Simulation summary

Q: What does DFT (PBEsol) give for F-doped Ru(0001)/bcc Ta(110) coincidence interface (one solute per 0.76 nm² of interface, lattice-matched at 6:5 surface cells with a 19.5° twist, mismatch strain of 0.2% and -1.8% taken up by Ta) (remark: not checked against measurements; an idealized interface, with no sites tried inside the Ta)?
A: The segregation energy from a substitutional site in bulk Ru (negative if bound) (most stable site) is -3.47 eV.